Simulation summary

Formula & Symmetry & Case & Theory & Result \\
\hline
Co$_{2}$AlSi$_{2}$ & P3m1 & - & DFT-r2SCAN & bulk modulus 199 GPa \\
NiPd2Cd & P4/mmm & double counting: fixed, bands: r2scan, kelvin: 600 & r2SCAN+DMFT at 600 K with a fixed double counting & magnetic ions' share of the states at the poorer edge of the gap by DMFT, taken as 0 if there is no gap or a wide band sets it 0.00 % \\